Simulation summary

Within DFT-PBE, Nb3AlC2 (P63/mmc, no. 194) is found to have a N(E) within ~0.4 eV of E_F of 0.290 states/eV per atom.